Computed values

- Ta (space group Im-3m), random distribution of interstitial boron, concentration of 3.0 per 100 host sites: GGA-PBEsol smallest nearest-neighbour separation between boron atoms 3.24 angstrom, closest B···Ta contact 2.08 angstrom, smallest nearest-neighbour separation between tantalum atoms 2.64 angstrom
- NiSi₂ (space group Fm-3m), randomly distributed substitutional B on Si sites, defect-to-lattice-site ratio 5.8:100, corresponding to 9% of the silicon positions: GGA-PBEsol smallest nearest-neighbour separation between boron atoms 2.72 angstrom, closest B···Ni contact 2.15 angstrom, closest B···Si contact 2.38 angstrom, smallest nearest-neighbour separation between nickel atoms 3.25 angstrom, closest Ni···Si contact 2.20 angstrom, smallest nearest-neighbour separation between silicon atoms 2.54 angstrom
- CoSi₂ (space group Fm-3m), randomly distributed substitutional B on Si sites, defect-to-lattice-site ratio 2.9:100, corresponding to 4% of the silicon positions: GGA-PBEsol smallest nearest-neighbour separation between boron atoms 3.10 angstrom, closest B···Co contact 1.97 angstrom, closest B···Si contact 2.21 angstrom, smallest nearest-neighbour separation between cobalt atoms 2.61 angstrom, closest Co···Si contact 2.20 angstrom, smallest nearest-neighbour separation between silicon atoms 2.46 angstrom
- Cu (space group Fm-3m), random distribution of interstitial boron, concentration of 2.9 per 100 host sites: GGA-PBEsol smallest nearest-neighbour separation between boron atoms 1.74 angstrom, closest B···Cu contact 1.91 angstrom, smallest nearest-neighbour separation between copper atoms 2.30 angstrom
- Al (space group Fm-3m), random distribution of interstitial boron, concentration of 5.8 per 100 host sites: GGA-PBEsol smallest nearest-neighbour separation between boron atoms 3.09 angstrom, closest B···Al contact 2.09 angstrom, smallest nearest-neighbour separation between aluminum atoms 2.66 angstrom